r2SCAN+rVV10 run on AgBa2Te4 [P-4m2] finished: DOS at the Fermi level (SOC included) = 0.31 per eV per atom
r²SCAN run on CaCoPtGe2 [I-4m2] finished: DOS at the Fermi level (SOC included) = 0.35 per eV per atom
r²SCAN run on Sn2Zn2La [I4/mmm] finished: DOS at the Fermi level (SOC included) = 0.46 per eV per atom
r2SCAN+rVV10 run on Ca3InSb2N [Immm] finished: DOS at the Fermi level (SOC included) = 0.07 per eV per atom
r²SCAN run on PaCoON [P4/mmm] finished: DOS at the Fermi level (SOC included) = 0.59 per eV per atom
r²SCAN run on AuLa2 [Cmc21] finished: DOS at the Fermi level (SOC included) = 0.91 per eV per atom
r2SCAN+rVV10 run on RhTl3O3 [P21/m] finished: DOS at the Fermi level (SOC included) = 0.08 per eV per atom
r²SCAN run on Pt2Hf [Cmcm] finished: DOS at the Fermi level (SOC included) = 0.58 per eV per atom, cohesive energy E_c including the spin-orbit interaction = 6.53 eV per atom
r²SCAN run on Np2TlF8 [C2/m] finished: DOS at the Fermi level (SOC included) = 0.81 per eV per atom
r2SCAN+rVV10 run on Ba2Pd6BiSb [C2/m] finished: DOS at the Fermi level (SOC included) = 0.41 per eV per atom
r²SCAN run on ScAuZn [P-62m] finished: DOS at the Fermi level (SOC included) = 0.62 per eV per atom
r2SCAN+rVV10 run on InTlH [P1] finished: DOS at the Fermi level (SOC included) = 0.24 per eV per atom
r²SCAN run on PdTiHf2 [P4/mmm] finished: DOS at the Fermi level (SOC included) = 0.75 per eV per atom
r2SCAN+rVV10 run on YLa3Sb2 [Immm] finished: DOS at the Fermi level (SOC included) = 0.85 per eV per atom
r²SCAN run on Ag7Sr3Sb4 [C2/m] finished: DOS at the Fermi level (SOC included) = 0.13 per eV per atom
r²SCAN run on Au10Pd2Sr [Fmmm] finished: DOS at the Fermi level (SOC included) = 0.30 per eV per atom
r²SCAN run on Bi3AuPd6 [C2/m] finished: DOS at the Fermi level (SOC included) = 0.57 per eV per atom
r²SCAN run on La7Pt3 [P63mc] finished: DOS at the Fermi level (SOC included) = 1.02 per eV per atom, cohesive energy E_c including the spin-orbit interaction = 5.07 eV per atom
r²SCAN run on AlVHf [Imma] finished: DOS at the Fermi level (SOC included) = 0.76 per eV per atom, cohesive energy E_c including the spin-orbit interaction = 5.09 eV per atom
r²SCAN run on Pu3Cl3F5 [P-62m] finished: DOS at the Fermi level (SOC included) = 0.76 per eV per atom
r²SCAN run on BaAuAl [P213] finished: DOS at the Fermi level (SOC included) = 0.23 per eV per atom
r2SCAN+rVV10 run on TcHg2O4 [I-42m] finished: DOS at the Fermi level (SOC included) = 0.11 per eV per atom
r²SCAN run on Au5Sr2Ge3 [Ibam] finished: DOS at the Fermi level (SOC included) = 0.35 per eV per atom
r²SCAN run on Ti4C2BiS [P-6m2] finished: DOS at the Fermi level (SOC included) = 0.46 per eV per atom